The neutral V_Hg defect (site 3 of 3) in monoclinic ordered Hg₂Sn₀.₅Ge₀.₅Se₄ in C2, monoclinic (28-atom simulation cell, with respect to the elemental phases) was studied in DFT (r2SCAN) (remark: doubtful: it includes the strain energy of another functional's geometry), where its defect formation energy equals 1.6 eV.
Within DFT (LDA), the neutral P_Al defect (next to 4 As) in orthorhombic ordered Al₀.₇₅In₀.₂₅P₀.₂₅As₀.₇₅ in Amm2, orthorhombic (32-atom simulation cell, with respect to the elemental phases) (remark: doubtful: it includes the strain energy of another functional's geometry) is found to have a defect formation energy of 2.7 eV.
The neutral V_Cu defect (site 4 of 4) in monoclinic AgCu₇O₄ in C2/m, monoclinic (36-atom simulation cell, with respect to the elemental phases) was studied in PET-OMat-S (machine-learned potential), where its defect formation energy equals 0.6 eV.
Within MACE-MPA-0 (machine-learned potential), the neutral Ge_Cd defect in stannite copper cadmium germanium selenide in I4̄2m, tetragonal (32-atom simulation cell, with respect to the elemental phases) is found to have a defect formation energy of 1.3 eV.
A neutral W interstitial in NbW2MoS8 in P-6m2 (36-atom cell, from the pure elements) was studied in vdW-DF (remark: doubtful: it includes the strain energy of another functional's geometry), where its defect formation energy equals 3.8 eV.
Within DFT (PBE), the neutral Tiᵢ defect in orthorhombic TiP₂S₆ in Fdd2, orthorhombic (36-atom simulation cell, with respect to the elemental phases) (remark: doubtful: it includes the strain energy of another functional's geometry) is found to have a defect formation energy of -0.6 eV.
Within DFT (PBE), the neutral V_Al defect in tetragonal ordered Al₀.₅Ga₀.₅N in P4̄m2, tetragonal (32-atom simulation cell, with respect to the elemental phases) (remark: doubtful: it includes the strain energy of another functional's geometry) is found to have a defect formation energy of 8.3 eV.
Within DFT (PBE), a neutral Li interstitial in Na3OCl in Pm-3m (35-atom cell, from the pure elements) (remark: doubtful: it includes the strain energy of another functional's geometry) is found to have a defect formation energy of 1.9 eV.
Within revPBE, the neutral V_Ga defect (site 3 of 5) in triclinic In₂Ga₅As₇ in P1, triclinic (28-atom simulation cell, with respect to the elemental phases) (remark: doubtful: it includes the strain energy of another functional's geometry) is found to have a defect formation energy of 3.1 eV.
Within DFT (PBEsol), the neutral V_C defect (site 2 of 6) in trigonal TaSiC₂ in P3m1, trigonal (36-atom simulation cell, with respect to the elemental phases) is found to have a defect formation energy of 0.7 eV.
Within PBEsol+D3(BJ), a neutral S-on-Se antisite in Cd4SSeTe2 in R3m (32-atom cell, from the pure elements) (remark: doubtful: it includes the strain energy of another functional's geometry) is found to have a defect formation energy of -0.1 eV.
A neutral B interstitial in Ni3Si in Pm-3m (32-atom cell, Si-rich) was studied in TPSS (remark: doubtful: it includes the strain energy of another functional's geometry), where its defect formation energy equals 0.9 eV.
Within DFT (PBEsol), the neutral V_O defect (next to 1 Cu) in rhombohedral ordered CuIn₀.₅Al₀.₅O₂ in R3̄m, rhombohedral (32-atom simulation cell, with respect to the elemental phases) is found to have a defect formation energy of 3.7 eV.
The neutral V_Si defect (site 5 of 5) in trigonal Ge₆Si₅C in P3m1, trigonal (36-atom simulation cell, with respect to the elemental phases) was studied in DFT (PBEsol), where its defect formation energy equals 2.8 eV.
A neutral Ca vacancy in CaMn2Te3 in P-3m1 (24-atom cell, from the pure elements) was studied in SevenNet-0 (machine-learned potential) (remark: not the ground state), where its defect formation energy equals 2.4 eV.
Within DFT (PBEsol), a neutral Cu vacancy (7-fold site) in Cu3Se2 in Cm (30-atom cell, Cu-rich) is found to have a defect formation energy of 0.5 eV.
Within DFT (PBEsol), the neutral Ge_Co defect in FeSi-type cobalt monogermanide (32-atom supercell, Co-rich conditions) (remark: doubtful) is found to have a defect formation energy of 4.1 eV.
Within LAK, the neutral Sb_Al defect (site 4 of 6) in triclinic ordered AlAs₀.₅Sb₀.₅ in P1, triclinic (24-atom simulation cell, with respect to the elemental phases) (remark: doubtful: it includes the strain energy of another functional's geometry) is found to have a defect formation energy of 2.6 eV.
Within PET-OMat-S (machine-learned potential), the neutral In_As defect in orthorhombic In₃P₂As in Pmm2, orthorhombic (24-atom simulation cell, with respect to the elemental phases) is found to have a defect formation energy of 2.1 eV.
Within DFT (PBEsol), the neutral V_N defect (site 1 of 2) in trigonal TaNbN in P31m, trigonal (27-atom simulation cell, with respect to the elemental phases) is found to have a defect formation energy of 3.7 eV.
The neutral V_Ti defect (site 2 of 3) in tetragonal ordered Ti₃In₀.₅Al₀.₅C in P4/mmm, tetragonal (30-atom simulation cell, with respect to the elemental phases) was studied in DFT (r2SCAN) (remark: doubtful: it includes the strain energy of another functional's geometry), where its defect formation energy equals 2.8 eV.
Within DFT (PBEsol), a neutral H interstitial in NiIn2 in Fm-3m (24-atom cell, Ni-rich) is found to have a defect formation energy of 0.3 eV.
Within DFT (LDA), a neutral Al-on-In antisite in AlInO3 in R3c (40-atom cell, from the pure elements) (remark: doubtful: it includes the strain energy of another functional's geometry) is found to have a defect formation energy of -3.1 eV.
The neutral Nᵢ defect in monoclinic Zr₆CN₅ in P2/m, monoclinic (24-atom simulation cell, with respect to the elemental phases) was studied in DFT (PBE) (remark: doubtful: it includes the strain energy of another functional's geometry), where its defect formation energy equals 3.0 eV.
Within PBE+D3(BJ), the neutral V_Se defect (site 1 of 5) in monoclinic In₆Se₅S in Cm, monoclinic (36-atom simulation cell, with respect to the elemental phases) is found to have a defect formation energy of 2.2 eV.
Within MACE-MPA-0 (machine-learned potential), the neutral Nᵢ defect in tetragonal Hf₃Ge₂ in P4/mbm, tetragonal (30-atom supercell, Hf-rich conditions) is found to have a defect formation energy of -2.3 eV.
Within DFT (PBE), the neutral Liᵢ defect in trigonal Ga₂AlAs₃ in P3m1, trigonal (36-atom simulation cell, with respect to the elemental phases) (remark: doubtful) is found to have a defect formation energy of 0.2 eV.
Within PET-OMat-S (machine-learned potential), a neutral Bi-on-Li antisite (site 4 of 4) in Li4Ag2InBi in R3m (32-atom cell, from the pure elements) is found to have a defect formation energy of 1.2 eV.
A neutral Os vacancy in A15 Mo3Os in Pm-3n (32-atom cell, Mo-rich) was studied in DFT (r2SCAN), where its defect formation energy equals 3.4 eV.
Within DFT (PBEsol), the neutral V_Ge defect in orthorhombic ordered TaSi₀.₅Ge₀.₅ in Pmm2, orthorhombic (32-atom simulation cell, with respect to the elemental phases) is found to have a defect formation energy of 2.5 eV.
A neutral S vacancy (site 2 of 2) in a sheet of Al4TeSeS2 (32-atom cell, from the pure elements) was studied in MACE-MPA-0 (machine-learned potential), where its defect formation energy equals 2.9 eV.
The neutral Ni_Al defect in cubic CoNi₃Al₄ in Im3̄m, cubic (32-atom simulation cell, with respect to the elemental phases) was studied in DFT (r2SCAN) (remark: doubtful: it includes the strain energy of another functional's geometry), where its defect formation energy equals 1.2 eV.